DFT results

double perovskite Ba2MgTeO6, electron carriers by r2SCAN with spin–orbit coupling → S at carrier concentration 1e+18 cm⁻³ and T = 600 K -458 uV/K, S at carrier concentration 1e+19 cm⁻³ and T = 600 K -264 uV/K, S at carrier concentration 1e+20 cm⁻³ and T = 600 K -100 uV/K